Ga₂Au₂Y (I4/mmm, no. 139), (100) surface plane, thickness t = 6.0 Å
functional: hybrid DFT (HSE06)
E_vac − EF: 3.97 eV

Zn₂HgMgSe₂S₂ (Cm, no. 8)
functional: r2SCAN+D4
volume per atom: 23.2 Å³/atom

ordered Sr₀.₅Ca₀.₅Ga, thin film exposing the (010) face, ~8 Å thick, indexed on the ordered crystal's axes, outermost Ca replaced by Mg
functional: DFT (r2SCAN)
E_vac − EF: 3.02 eV

HfNb3C2N2 (Cm), (010) surface, 7.7 Å film
functional: HISS
calculated VBM–CBM gap: 0.00 eV

CuPtBa₂ (R3m, no. 160)
functional: vdW-DF3-opt2
remark: doubtful: it includes the strain energy of another functional's geometry
ΔHf: -0.44 eV atom⁻¹

PdMnYSi₂, thin film exposing the (100) face, slab thickness of about 8 Å
functional: SOGGA
total magnetic moment per atom: 0.61 μ_B/atom

La2Pt3InGa4 (P-4m2), neutral Pt interstitial, 30-atom cell, from the pure elements
functional: MACE-MPA-0 (machine-learned potential)
E_f: 0.41 eV

rock salt niobium carbide (Fm3̄m, no. 225)
functional: SG4
density of electronic states g(E) within roughly 0.4 eV on either side of the Fermi level: 0.357 states/eV per atom

Sn₃Y₁₀Te₃ (P6̄2m, no. 189), neutral Sn-on-Te antisite defect (SnTe), supercell of 32 atoms
functional: DFT (r2SCAN)
average outward displacement of the defect's nearest neighbors: -0.011 angstrom
maximum atomic displacement in the host lattice: 0.050 angstrom

Pt₃Co₂ (Fmmm, no. 69)
functional: DFT (r2SCAN)
polycrystalline P-wave velocity: 4.646 km/s
speed of sound (shear waves, polycrystal): 2.405 km/s
Debye temperature ΘD from the average sound velocity: 334.6 K

tin disulfide (I4₁/amd, no. 141), Rh dopant on a Sn site (RhSn), substitution level 1/8
functional: MACE-MPA-0 (machine-learned potential)
substitution energy E_sub: 0.03 eV

Ge₃Se₂S (Amm2, no. 38)
functional: r2SCAN+rVV10
cell parameter a: 3.722 angstrom
lattice parameter b: 9.017 angstrom
c-axis lattice parameter: 8.232 angstrom
D_calc: 4.903 g/cc
mean NN distance: 2.496 angstrom
average bond length from S to its 3 closest atoms: 2.506 angstrom

Sb₂SnTeSe₄ (P1, no. 1)
functional: r2SCAN+D3(BJ)
ΔHf: -0.19 eV atom⁻¹

B2 RuAl (Pm-3m), Gd substituting for Ru, 6.25% Gd
functional: DFT-PBEsol
cell parameter a: 3.008 angstrom
average of the 8 shortest interatomic distances from the doping site: 2.796 angstrom
relative variation of the volume per atom: 3.303 %

Co₄Fe₃Ge₂ (P3̄m1, no. 164), (0001) surface plane, thickness t = 14.8 Å
functional: DFT-PBEsol
E_vac − EF: 4.00 eV

PtPd3Ni4 (I4/mmm)
functional: AM05
density of electronic states g(E) within roughly 0.2 eV on either side of the Fermi level: 1.665 states/eV per atom
spin polarisation in the vicinity of the Fermi level: -71.12 %
highest spin magnetic moment among all atomic sites: 0.770 Bohr magnetons